First-principles data

According to r2SCAN, RbLaF4 (space group Pnma, orthorhombic) (300 K) has a size of cubic forces relative to harmonic forces in per cent for classical thermal motion of 20, a percentage share of four-phonon interactions in the scattering of heat-conducting phonons of 7 and a tunnelling contribution as a percentage of thermal conductivity of 15. According to r2SCAN, AlB2-type magnesium diboride (space group P6/mmm, hexagonal) (600 K) has a size of cubic forces relative to harmonic forces in per cent for classical thermal motion of 20, a percentage share of four-phonon interactions in the scattering of heat-conducting phonons of 10 and a tunnelling contribution as a percentage of thermal conductivity of 1. According to r²SCAN+U, barium manganese trioxide (space group P63cm, hexagonal) (600 K) has a size of cubic forces relative to harmonic forces in per cent for classical thermal motion of 21, a percentage share of four-phonon interactions in the scattering of heat-conducting phonons of 22 and a tunnelling contribution as a percentage of thermal conductivity of 11. According to r2SCAN, Cs2TiGe3O9 (space group P63/m, hexagonal) (300 K) has a size of cubic forces relative to harmonic forces in per cent for classical thermal motion of 17, a percentage share of four-phonon interactions in the scattering of heat-conducting phonons of 15 and a tunnelling contribution as a percentage of thermal conductivity of 25. According to r2SCAN, GeSi (space group P-3m1, trigonal) (600 K) has a size of cubic forces relative to harmonic forces in per cent for classical thermal motion of 20, a percentage share of four-phonon interactions in the scattering of heat-conducting phonons of 14 and a tunnelling contribution as a percentage of thermal conductivity of 0.00. According to r2SCAN, CaY2O4 (space group Fd-3m) (at 300 K) has a size of cubic forces relative to harmonic forces in per cent for classical thermal motion of 15, a percentage share of four-phonon interactions in the scattering of heat-conducting phonons of 3 and a tunnelling contribution as a percentage of thermal conductivity of 3. At the r2SCAN level, ZnBeSe2 (space group P3m1, trigonal) (300 K) shows a size of cubic forces relative to harmonic forces in per cent for classical thermal motion of 18, a percentage share of four-phonon interactions in the scattering of heat-conducting phonons of 10 and a tunnelling contribution as a percentage of thermal conductivity of 0.00. At the r²SCAN+U level, pyr-ferric fluoride (600 K) shows a size of cubic forces relative to harmonic forces in per cent for classical thermal motion of 27, a percentage share of four-phonon interactions in the scattering of heat-conducting phonons of 19 and a tunnelling contribution as a percentage of thermal conductivity of 27. According to r²SCAN+U, bismuth chromite (space group C2/c, monoclinic) (600 K) has a size of cubic forces relative to harmonic forces in per cent for classical thermal motion of 20, a percentage share of four-phonon interactions in the scattering of heat-conducting phonons of 20 and a tunnelling contribution as a percentage of thermal conductivity of 33. According to r2SCAN, Mg2SeS (space group P-4m2, tetragonal) (600 K) has a size of cubic forces relative to harmonic forces in per cent for classical thermal motion of 30, a percentage share of four-phonon interactions in the scattering of heat-conducting phonons of 19 and a tunnelling contribution as a percentage of thermal conductivity of 1. According to r2SCAN, AsPO5 (space group P212121, orthorhombic) (600 K) has a size of cubic forces relative to harmonic forces in per cent for classical thermal motion of 17, a percentage share of four-phonon interactions in the scattering of heat-conducting phonons of 16 and a tunnelling contribution as a percentage of thermal conductivity of 13. According to r2SCAN, LiEuO2 (space group Pnma) (at 300 K) has a size of cubic forces relative to harmonic forces in per cent for classical thermal motion of 19, a percentage share of four-phonon interactions in the scattering of heat-conducting phonons of 14 and a tunnelling contribution as a percentage of thermal conductivity of 12. According to r²SCAN+rVV10, NaCdSb (space group Pnma) (at 300 K) has a size of cubic forces relative to harmonic forces in per cent for classical thermal motion of 28, a percentage share of four-phonon interactions in the scattering of heat-conducting phonons of 11 and a tunnelling contribution as a percentage of thermal conductivity of 14. According to r²SCAN+U, InCrF6 (space group R-3, rhombohedral) (600 K) has a size of cubic forces relative to harmonic forces in per cent for classical thermal motion of 27, a percentage share of four-phonon interactions in the scattering of heat-conducting phonons of 19 and a tunnelling contribution as a percentage of thermal conductivity of 15. At the r²SCAN+rVV10 level, Ba2InTiS5 (space group Cmc21, orthorhombic) (300 K) shows a size of cubic forces relative to harmonic forces in per cent for classical thermal motion of 20, a percentage share of four-phonon interactions in the scattering of heat-conducting phonons of 9 and a tunnelling contribution as a percentage of thermal conductivity of 10. At the r²SCAN+rVV10 level, ZnSiSb2 (space group I-42d, tetragonal) (600 K) shows a size of cubic forces relative to harmonic forces in per cent for classical thermal motion of 25, a percentage share of four-phonon interactions in the scattering of heat-conducting phonons of 26 and a tunnelling contribution as a percentage of thermal conductivity of 1.